DFT results

Task: estimate the DFT (r2SCAN) result for TiPN3 (P-1).
Answer: elastic modulus c44 139 GPa, elastic modulus c55 130 GPa, elastic modulus c66 125 GPa, elastic modulus c14 16.8 GPa, elastic modulus c15 0.6 GPa and elastic modulus c16 -1.3 GPa